Computed values

SnAt2 in No. 186, sheet, layer number N = 1; TASK; conduction-band effective mass 0.24 m_e
InGaSSe in No. 156; rVV10 (remark: doubtful: the gap is so narrow that the bands may be inverted); conduction-band effective mass 0.18 m_e
Na2GaBO4 in I-4; r2SCAN; conduction-band effective mass 0.45 m_e
CdI2 in No. 164, sheet, 4L; mBEEF; conduction-band effective mass 0.52 m_e